Compound  Symmetry  Case  Theory  Remark  Result
Ru₂Al₃  I4/mmm, tetragonal  Re diffusion by exchange with a vacancy, occupying the Al lattice site, associated with a missing Al atom  RPBE on r2SCAN geometries  not checked against measurements; activation energies built on it missed their lab check  migration barrier (within the (001) plane) 1.07 eV; upper bound on the migration barrier (in all three dimensions) 3.60 eV; top of the highest hop in which the guest moves (above the lowest guest-vacancy pair) 1.07 eV
MoN  Pnma, orthorhombic  Rh diffusion by exchange with a vacancy, on the Mo site, paired with a V_Mo, axes b < c < a  PBEsol on r2SCAN geometries  not checked against measurements; the perfect host can distort, which makes this less sure; activation energies built on it missed their lab check  migration barrier (along [010]) 3.05 eV; upper bound on the migration barrier (within the (100) plane) 3.29 eV; upper bound on the migration barrier (in all three dimensions) 3.29 eV; top of the highest hop in which the guest moves (above the lowest guest-vacancy pair) 1.75 eV
Os  P6₃/mmc, hexagonal  In diffusion by exchange with a vacancy, occupying the Os lattice site, associated with a missing Os atom  RPBE on r2SCAN geometries  not checked against measurements  migration barrier (within the (001) plane) 3.09 eV; upper bound on the migration barrier (in all three dimensions) 3.26 eV; top of the highest hop in which the guest moves (above the lowest guest-vacancy pair) 1.05 eV; solute-vacancy binding energy (positive if they attract) 0.75 eV
WC  P-6m2, hexagonal  Pt diffusion by exchange with a vacancy, occupying the W lattice site, associated with a missing W atom  PBEsol on r2SCAN geometries  not checked against measurements; activation energies built on it missed their lab check  migration barrier (within the (001) plane) 4.20 eV; upper bound on the migration barrier (in all three dimensions) 4.54 eV; top of the highest hop in which the guest moves (above the lowest guest-vacancy pair) 3.73 eV
CaF₂  Fm-3m, cubic  interstitial O (Oᵢ) diffusion, path: the lowest for long-range travel, charge 0  HSE06  not checked against measurements  migration barrier 0.43 eV
WSi2  I4/mmm  Ca migration by the vacancy mechanism, on Si's site, paired with a vacancy of Si  RPBE on r2SCAN geometries  not checked against measurements; activation energies built on it missed their lab check  migration barrier (within the (001) plane) 1.37 eV; upper bound on the migration barrier (in all three dimensions) 2.20 eV; top of the highest hop in which the guest moves (above the lowest guest-vacancy pair) 0.13 eV
diffusion of the interstitial C along the coincidence interface of tetragonal WSi2(110) with Ta-terminated WC-type TaN(0001)  -  4:9 surface unit cells, twist angle 0.2°, in-plane strain in TaN of 3.1% and 2.3%  r²SCAN  this method missed its lab check; an idealized interface  migration barrier (along [-111]) 2.10 eV; migration barrier (in the plane, perpendicular to [-111]) 2.31 eV; migration barrier in the easiest direction minus the bulk's 1.21 eV; migration barrier in the easiest direction minus the bulk's, plus the segregation energy -3.26 eV
OsAl  Pm-3m, cubic  Re diffusion by exchange with a vacancy, occupying the Al lattice site, associated with a missing Al atom  r²SCAN  not checked against measurements; activation energies built on it missed their lab check  migration barrier (in all three dimensions) 5.63 eV; top of the highest hop in which the guest moves (above the lowest guest-vacancy pair) 5.63 eV
bromellite (BeO)  -  interstitial S (Sᵢ) diffusion, path: the lowest for long-range travel, charge -2  GGA-PBEsol  not checked against measurements  migration barrier 3.34 eV; migration volume (positive if pressure raises the barrier) 2.9 Å³; slope of the migration barrier with tensile biaxial strain in the (001) plane -217 meV/%; slope of the migration barrier with tensile strain under uniaxial stress along [100] (minimum over orientations) -204 meV/%; slope of the migration barrier with tensile strain under uniaxial stress along [100] (maximum over orientations) 70 meV/%
NbC  Fm-3m  Sc migration by the vacancy mechanism, on Nb's site, paired with a vacancy of Nb  PBEsol on r2SCAN geometries  not checked against measurements; the ideal crystal is unstable in this method; activation energies built on it missed their lab check  migration barrier (in all three dimensions) 5.41 eV; top of the highest hop in which the guest moves (above the lowest guest-vacancy pair) 4.56 eV
diffusion of the pair of substitutional Zn and a vacancy on Si sites in bulk C11b MoSi2  -  -  GGA-PBEsol  not checked against measurements  migration barrier 0.60 eV
Mo₂C  Pbcn, orthorhombic  Ca diffusion by exchange with a vacancy, on the Mo site, paired with a V_Mo, axes a < c < b  PBEsol on r2SCAN geometries  not checked against measurements; activation energies built on it missed their lab check  migration barrier (along [001]) 3.81 eV; upper bound on the migration barrier (within the (010) plane) 3.86 eV; upper bound on the migration barrier (in all three dimensions) 3.98 eV; top of the highest hop in which the guest moves (above the lowest guest-vacancy pair) 2.81 eV
diffusion of the interstitial H along the Σ5 (310)[001] symmetric tilt grain boundary in θ-CuAl2  -  -  RPBE  not checked against measurements  migration barrier (along [001]) 0.11 eV; migration barrier (along [1-30]) 0.54 eV; migration barrier in the easiest direction minus the bulk's -0.01 eV; migration barrier in the easiest direction minus the bulk's, plus the segregation energy 0.02 eV
TaC  Fm-3m, cubic  Sc diffusion by exchange with a vacancy, occupying the Ta lattice site, associated with a missing Ta atom  PBEsol on r2SCAN geometries  not checked against measurements; a saddle isn't fully relaxed; activation energies built on it missed their lab check  migration barrier (in all three dimensions) 5.88 eV; top of the highest hop in which the guest moves (above the lowest guest-vacancy pair) 4.89 eV
zinc blende InP  -  interstitial Al (Alᵢ) diffusion, path: the lowest for long-range travel, charge +1  r²SCAN  -  migration barrier 0.89 eV
HfN  Fm-3m, cubic  Cd diffusion by exchange with a vacancy, occupying the Hf lattice site, associated with a missing Hf atom  PBEsol on r2SCAN geometries  not checked against measurements; activation energies built on it missed their lab check  migration barrier (in all three dimensions) 4.38 eV; top of the highest hop in which the guest moves (above the lowest guest-vacancy pair) 1.18 eV
TiN  Fm-3m, cubic  interstitial Nb (Nbᵢ) diffusion  optB86b-vdW on r2SCAN geometries  not checked against measurements; a lower path may be missing  migration barrier (in all three dimensions) 2.04 eV; solution energy at the highest saddle (against bulk Nb) 11.92 eV
NbSi₂  P6₂22, hexagonal  interstitial Ga (Gaᵢ) diffusion  r²SCAN  not checked against measurements  migration barrier (along [001]) 0.67 eV; migration barrier (in all three dimensions) 0.70 eV; solution energy at the highest saddle (against bulk Ga) 4.13 eV
V₂N  P-31m, trigonal  interstitial Na (Naᵢ) diffusion  PBEsol on r2SCAN geometries  not checked against measurements  migration barrier (within the (001) plane) 0.79 eV; migration barrier (in all three dimensions) 1.68 eV; solution energy at the highest saddle (against bulk Na) 8.20 eV
RuSi  Pm-3m, cubic  Sb diffusion by exchange with a vacancy, begun from Sb on an Ru site and an Ru vacancy, lowest pair configuration with Sb relocated to an Si site  RPBE on r2SCAN geometries  not checked against measurements; an upper bound; activation energies built on it missed their lab check  migration barrier (in all three dimensions) 2.93 eV; top of the highest hop in which the guest moves (above the lowest guest-vacancy pair) 1.04 eV
rock salt MgO  -  interstitial S (Sᵢ) diffusion, path: the lowest for long-range travel, charge 0  r²SCAN  not checked against measurements  migration barrier 1.04 eV
bixbyite Y₂O₃  -  interstitial Ga (Gaᵢ) diffusion, path: the lowest for long-range travel, charge +3  HSE06  not checked against measurements  migration barrier 1.52 eV; migration volume (positive if pressure raises the barrier) -3.8 Å³; slope of the migration barrier with tensile biaxial strain in the (001) plane (minimum over orientations) -17 meV/%; slope of the migration barrier with tensile biaxial strain in the (001) plane (maximum over orientations) 75 meV/%; slope of the migration barrier with tensile strain under uniaxial stress along [110] (minimum over orientations) -50 meV/%; slope of the migration barrier with tensile strain under uniaxial stress along [110] (maximum over orientations) 90 meV/%
PtAl₂  Fm-3m, cubic  Re diffusion by exchange with a vacancy, occupying the Al lattice site, associated with a missing Al atom  RPBE on r2SCAN geometries  not checked against measurements; a structure wasn't relaxed in its final electronic state; activation energies built on it missed their lab check  migration barrier (in all three dimensions) 2.14 eV; top of the highest hop in which the guest moves (above the lowest guest-vacancy pair) 2.14 eV
Nb₂N  P-31m, trigonal  interstitial Li (Liᵢ) diffusion  PBEsol on r2SCAN geometries  not checked against measurements  migration barrier (within the (001) plane) 1.36 eV; migration barrier (in all three dimensions) 1.61 eV; solution energy at the highest saddle (against bulk Li) 5.01 eV